[optB88-vdW//rev-vdW-DF2] dissociation of adsorbed SiHF into adsorbed SiF and H on Rh(111) (remark: the same calculation in rev-vdW-DF2 missed its lab check; the saddle is mainly another motion than the bond's breaking): activation barrier from the adsorbed reactant = 0.02 eV
[HSE06] substrate-free 1L 2H-MoS2 with one K adatom (remark: depends on the cell's size; not checked against measurements): formation energy when neutral (from bcc K) = -0.80 eV
[PBEsol] otherwise H-covered Si(110), band of the Ge-Si stretch of SiH3 bonded to Ge (mixed with the motion of the slab's own bonds; one mode per cell) at the reacting site before the step SiH3* → SiH* + H2(g) (at two bonded surface atoms (Ge-SiH3 and Ge-H)), 1.3 nm² cell: harmonic wavenumber = 335 cm-1
[optB88-vdW//rev-vdW-DF2] reaction Si3H8* + Cl* → SiH3SiH2SiH2* + HCl* on Si-terminated C54-TiSi2(111) precovered with 10.3 Cl per nm², 1.36 nm² surface supercell (remark: the same calculation in rev-vdW-DF2 missed its lab check on clean surfaces' barriers; the surface itself rearranges; the layer rearranges into a lower form than its reference; an adsorbed state may be short-lived; it may split as it lands; the layer has a lower arrangement that the search missed; the barrier may be too high, as the path starts above the reactants' lowest state; may include a further rebuilding of the surface): activation barrier from the separately adsorbed reactants = 2.95 eV
[r²SCAN+rVV10] Ti-doped m-ZrO2 (P21/c), 6.25 cat% Ti, εxx = εyy = +2% referred to the polar phase's (001) plane, this phase's own lowest-energy orientation, one SQS realization, Zr30Ti2O64 (remark: not checked against measurements): shortest edge of the pseudocubic cell = 5.133 Å, middle edge of the pseudocubic cell = 5.141 Å, longest edge of the pseudocubic cell = 5.370 Å
[optB88-vdW//rev-vdW-DF2] an adlayer of NH2 on Al-terminated γ-TiAl(110), 1.37 nm² cell (remark: not checked against measurements; the surface itself rearranges; at best metastable in rev-vdW-DF2; lies above a mixture of thinner and denser layers in rev-vdW-DF2; may be far too high, as forms that rebuild the surface were set aside): mean formation energy per adsorbate (14.6 per nm², against NH3(g) and H2(g)) = -0.49 eV
[rev-vdW-DF2 on r²SCAN+rVV10 geometries] amorphous phase of Al2SiO5, reaction Al-O + HF → Al-F + H-O of one molecule with one Al-O bond, breaking one 1.7 Å bond picked so that both TS and product lie low in energy, where the target Al has 4 bonds to O and the outgoing O has 2 to Al meeting at 126° (remark: the same calculation in r2SCAN+rVV10 missed its lab check on reaction energies; a learned potential made the glass; other bonds change too; the search is unsure in glasses with a metal; the molecule falls apart with no barrier; the attacked bond doesn't fully break): reaction energy (from the free gas and the empty glass, negative if favourable) = -1.87 eV
[r²SCAN on r²SCAN+rVV10 geometries] amorphous SiO2 with 4.1 OH per nm², surface Si atom (bonded to 3 O, and to S of the adsorbate; 1.3 Å below the adsorbate-free surface's top heavy atom) beside adsorbed atomic S, coverage 0.69 per nm² (remark: one small patch, and a learned potential made the glass; the surface is metastable, as it has a lower form; a bond of the surface opens): Bader charge of Si (ground state) = 3.10 e, Bader charge of Si (with the core hole, counting its charge) = 2.87 e
[r²SCAN ΔSCF on r²SCAN+rVV10 geometries] β-Si3N4(0001) surface with 6.0 NH2 and 6.0 NH groups per nm², surface N atom (bonded to 2 H and Si, and to Al of the adsorbate; donating an H bond to N; level with the adsorbate-free surface's top heavy atom; one of 2 alike) beside the adsorbed product of the step N-H* + AlMe3 → N-AlMe2* + CH4, adsorbate coverage of 0.67 per nm² (remark: its lab check passed, but had no case like this; the product may have lower forms): core-level N 1s binding energy (from the vacuum level of the adsorbate-free surface, calibrated to one measured line) = 402.58 eV, core-level N 1s binding-energy shift (relative to the substrate's own line) = 2.16 eV, initial-state part of the N 1s shift (relative to the substrate's own line) = 1.34 eV, final-state (screening) part of the N 1s shift (relative to the substrate's own line) = 0.82 eV
[r²SCAN+rVV10] MoCl5(ads) on bare monoclinic-phase ZrO2(-111), molecular adsorption, coverage 0.75 nm⁻² (remark: not checked against measurements; at best metastable, as a reacted form is lower in r2SCAN+rVV10): adsorption energy (negative if bound) = -3.54 eV
[B2GP-PLYP-D3(BJ)//ωB97X-D3(BJ)] gas-phase dissociative electron attachment e⁻ + NMe2Pr → nPr + NMe2⁻, parent molecule: N,N-dimethylpropylamine (remark: not checked against measurements): thermochemical threshold energy at 0 K = 2.74 eV
[PBEsol] Si adatom on the Si/Ti-terminated (10-10) surface of Mn5Si3-type Ti5Si3, ideal surface with the energetically preferred termination (remark: not checked against measurements; a lower form of the defect may exist): effective formation energy (against the bulk, stoichiometric crystal at 300 °C) = 2.03 eV
[RPBE//rev-vdW-DF2] the reaction CH2CHC* + O* → CHCHC* + OH* on Co(0001): activation barrier from the separately adsorbed reactants = 1.21 eV
[HSE06] diamond (C), Cl_C, charge -1, spin 1, about C2v symmetry, nucleus: C with 4 C at 1.53 to 1.55 Å, 2.33 Å from the atom with the most spin, mean of 4 alike: isotropic ¹³C hyperfine coupling a = 18.7 MHz, axial ¹³C hyperfine coupling b (A∥ = a + 2b) = 1.45 MHz, net spin on the atom (in its Voronoi cell) = 0.029 electrons, net s spin on the atom (in its PAW sphere) = 0.005 electrons, net p spin on the atom (in its PAW sphere) = 0.012 electrons
[r²SCAN+rVV10] initially clean W(110) after adsorption of 10.6 O atoms per nm², reaction H2O(g) → O(surface) + H2(g), surface unit cell of 0.85 nm² (remark: this method missed its lab check): mean reaction energy (from zero up to this coverage) = -1.91 eV
[RPBE//rev-vdW-DF2] CoH/CoAl(110) with mixed Al/Co termination (remark: the same calculation in rev-vdW-DF2 missed its lab check; may include the slab's own magnetism): formation energy (against Co(s) and H2(g)) = 0.55 eV
[rev-vdW-DF2] the reaction SiN* → N* + Si* on Si-terminated CoSi2(111) (remark: not checked against measurements; the surface itself rearranges): reaction energy (each species adsorbed separately) = 0.84 eV
[ωB97M-V//ωB97X-D3(BJ)] gaseous InMe(CF3), name: methyl(trifluoromethyl)indium (remark: not checked against measurements): vertical ionization energy = 7.87 eV, adiabatic ionization energy = 6.78 eV, vertical electron affinity = 1.55 eV, adiabatic electron affinity = 2.09 eV, anion vertical detachment energy = 2.41 eV
[HSE06 (relaxed in HSE06)] O2 molecule at an interstitial site in amorphous InGaZnO with an In:Ga:Zn ratio of 5:1:6, averaged over sites neighbouring voids (remark: a learned potential made the glass; not checked against measurements, and a related check on crystals missed): transition level below conduction band (0/-1) = 0.71 eV
[harmonic transition-state theory on RPBE//rev-vdW-DF2] reaction Ru(CH2CHCHCH2)(PhEt)* → Ru(CH2CHCCH2)(PhEt)* + H* on Ru(10-15), PhEt: ethylbenzene: log10 of the forward rate constant in s⁻¹ (200 °C) = 5.7, log10 of the forward rate constant in s⁻¹ (300 °C) = 6.9, log10 of the forward rate constant in s⁻¹ (400 °C) = 7.7, log10 of the backward rate constant in s⁻¹ (300 °C, per site at unit coverages) = -1.9, log10 of the reaction probability per collision from the gas (300 °C) = 0.0
[transition-state theory on optB88-vdW//r²SCAN+rVV10 (no better than guessing on published processes)] bare W(110) vs. a-SiO2 (4.1 OH/nm²), initial uptake of dichlorobis(cyclopentadienyl)hafnium after the inhibitor (dimethylamino)trimethylsilane (100 Pa; a layer with a one-molecule gap in each cell wherever it stays), precursor pressure of 10 Pa (remark: r2SCAN+rVV10 missed its lab check on sticking probabilities; first steps on ideal surfaces, not a film's selectivity; one patch of a glass that a learned potential made; the limits are for a further step that takes 1 s or no time; the reference surface relaxed to a lower form; the slab has a lower form; this approach missed its lab check on selectivity; uptake on SiO2 may be too high; uptake on W(110) may be too high): lower limit of log10 of the uptake rate on W(110) over that on SiO2 (250 °C) = 8.2, upper limit of log10 of the uptake rate on W(110) over that on SiO2 (250 °C) = 10.0
[r²SCAN on r²SCAN+rVV10 geometries] Si32P4O74 model of phosphosilicate glass with one phosphorus atom per eight silicon atoms, one NH3 molecule, energetically preferred site in one glass model, centered 2.25 Å from the nearest atom of the unperturbed network, closest approach N–Si at 1.98 Å (remark: not checked against measurements; the glass is a bond-switching model): solution energy (from the free gas, negative if bound) = -0.67 eV
[binary-encounter-Bethe (BEB) theory on Hartree-Fock orbitals with an ωB97M-V threshold] gaseous GaMe(OSiH3), name: methyl(siloxo)gallium (remark: not checked against measurements): total electron-impact ionization cross section at 8 eV = 0.0155 Å², total electron-impact ionization cross section at 10 eV = 0.274 Å², total electron-impact ionization cross section at 12 eV = 0.544 Å², total electron-impact ionization cross section at 15 eV = 1.61 Å², total electron-impact ionization cross section at 20 eV = 4.15 Å², total electron-impact ionization cross section at 30 eV = 7.72 Å²
[LAK on r²SCAN geometries] InGaZnO4 (amorphous), O atom (bonded to 4 In; 3.59 Å from the defect) at an O vacancy (charge 0; the missing O was bonded to 1 In and 2 Zn; nearest metals Zn at 1.9 Å, In at 1.9 Å, Zn at 2.3 Å, Ga at 2.8 Å and Ga at 3.0 Å) (remark: such values missed their lab check; a learned potential made the glass): quadrupole coupling C_Q of ¹⁷O = 3.35 MHz